First-principles data

Compound & Space group & Case & experiment & Theory & Remark & Result \\
\hline
Rh₂ZnSi & P4/mmm & - & - & HSE06 & - & lowest ω_opt(Γ) (< 0 if imaginary) 88.10 cm⁻¹ \\
NiAs-type SnCu & - & ε_biax = +1% in the (0001) plane & - & HSE06 & - & theoretical band gap 0.00 eV \\
MgCdZn2Te4 & R3m & - & - & PBEsol & doubtful & mean electronic dielectric constant ε∞ 8.110; orientationally averaged refractive index in the long-wavelength limit 2.848 \\
LaRu₂SiAs & I4mm & ε_biax = -0.5% in the (001) plane & - & LDA+SOC & - & density of states N(E) averaged over approximately EF ± 0.2 eV 0.471 states/eV per atom \\
CoRu₃Pd₄Si₄ & I4̄2m & - & - & AM05 & - & net spin moment 0.13 μ_B/atom \\
Cd4S2SeTe & P3m1 & - & - & BEEF-vdW & - & arithmetic mean of the Voigt and Reuss shear moduli 13.65 GPa; polycrystalline Young's modulus (Hill) 36.93 GPa; elastic modulus C11 60.33 GPa; elastic modulus C12 35.05 GPa; elastic modulus C13 28.52 GPa; elastic modulus C33 70.96 GPa \\
HfWNb₂C₄ & Pmmm & - & - & r2SCAN & - & density of states N(E) averaged over approximately EF ± 0.2 eV 0.319 states/eV per atom \\
sphalerite-type cadmium selenide & - & -2.4% [111] uniaxial strain & unstrained CdSe (hexagonal, point group 6mm, P63mc): thermal conductivity 6.2 W/(m K) (single crystal, in the basal plane, 293 K), thermal conductivity 6.9 W/(m K) (single crystal, along c, 293 K); unstrained CdSe (wurtzite, P63mc): thermal conductivity 6.2 W/(m K) (single crystal) & PBEsol & - & mean κ_lat (T = 300 K) 8.045 W/m·K; lattice thermal conductivity perpendicular to the c axis at room temperature 8.203 W/m·K; κL along the c axis at room temperature 7.728 W/m·K; average κL at room temperature (isotopically pure) 8.318 W/m·K \\
NaCaLaF₆ & P3 & ε_biax = -2% in the (0001) plane & - & vdW-DF3-opt1 & - & V/N 12.8 Å3/atom \\
Cu5Au & C2/m & on the lattice of Cu5In & - & WC & - & theoretical band gap 0.00 eV \\
CsRb₂Ir₃Se₆ & Cm & - & - & r2SCAN & - & lowest ω_opt(Γ) (< 0 if imaginary) 64.59 cm⁻¹ \\
TiRhCuGa & F4̄3m & ε_biax = +1.2% in the (111) plane & - & LDA & - & density of states N(E) averaged over approximately EF ± 0.2 eV 0.823 states/eV per atom; mean Fermi velocity ⟨vF⟩ 2.768 10⁵ m/s \\
Cd₂Al₂Se₃Te₂ & P3̄m1 & - & - & vdW-DF3-opt2 & doubtful & hole conductivity effective mass (directional harmonic mean) 0.647 m_e \\
MgCaO₂ & R3̄m & ε_biax = -2.4% in the (0001) plane & - & r2SCAN & - & static dielectric constant ε0 11.6 \\
SrBeAsH & P3m1 & - & - & GLLB-SC & - & conduction-band effective mass 0.54 m_e \\
LuPtP & P-6m2 & - & - & PET-OMAD-S (machine-learned potential) & - & lowest ω_opt(Γ) (< 0 if imaginary) 91.88 cm⁻¹ \\
MgHg₂Zn₅Te₈ & P3m1 & - & - & PBEsol & without LO-TO splitting & highest Γ-point phonon frequency 281 cm⁻¹ \\
Zr₃C & R3̄c & - & - & r2SCAN & - & theoretical density 6.219 g cm⁻³; mean NN distance 2.307 Å; lattice parameter along the a axis 5.744 Å; unit-cell parameter c 16.02 Å; avg. NN distance at the C site (6 neighbors) 2.307 Å \\
RuZn₂Pd & Cmmm & - & - & PET-MAD-S 1.6 (machine-learned potential) & - & highest zone-center phonon frequency of the computed cell 230.3 cm⁻¹ \\
VCl3 & R-3c & - & VCl3 (R-3): formation enthalpy -573 kJ/mol (298 K) & HSE06 & - & enthalpy of formation -1.58 eV/atom \\
Mg2TeO5 & Cmcm & - & - & MACE-MPA-0 (machine-learned potential) & - & V/N 12.5 Å3/atom \\
CdBe₃S₃Se & Pmm2 & -1.5% [100] uniaxial strain & - & HSE06 & - & d_max from Cd to its first coordination shell 2.502 Å; average transverse strain 0.330 % \\
CdAl₄As₄Te & R3m & - & - & PET-OMat-S (machine-learned potential) & - & bulk modulus B 59 GPa \\
CoPdSi & F4̄3m & lattice fixed to that of IrPdSi & - & PBEsol+SOC & - & net spin moment 0.04 μ_B/atom \\
scandium phosphate & Cmmm & - & - & HSEsol & - & theoretical smallest direct gap 2.922 eV \\
Be₂CdZnSe₄ & P3m1 & - & - & AM05 & doubtful & mean electronic dielectric constant ε∞ 6.707; orientationally averaged refractive index in the long-wavelength limit 2.590 \\
Au₃AgBi₂ & I4/mmm & - & - & r2SCAN & - & enthalpy of formation 0.10 eV/atom \\
Cd₅PbSe₄Te₂ & P3m1 & - & - & PET-OMat-S (machine-learned potential) & - & V/N 33.7 Å3/atom \\
Ir₃Ni₂ & C2/m & - & - & LDA & - & V/N 12.4 Å3/atom \\
RaHfO₃ & Pm3̄m & - & - & r2SCAN & - & lowest ω_opt(Γ) (< 0 if imaginary) 112.9 cm⁻¹; mean electronic dielectric constant ε∞ 4.402; orientationally averaged refractive index in the long-wavelength limit 2.098; birefringence Δn (ne − no) 0.000 \\
SnCdS2 & C2 & - & - & PBEsol & doubtful & mean electronic dielectric constant ε∞ 11.79; mean κ_lat (T = 300 K) 1.944 W/m·K; average κL at room temperature (isotopically pure) 1.955 W/m·K; orientationally averaged refractive index in the long-wavelength limit 3.433 \\
Au₂Si & Fm3̄m & - & - & PET-MAD-S 1.6 (machine-learned potential) & - & enthalpy of formation 0.06 eV/atom \\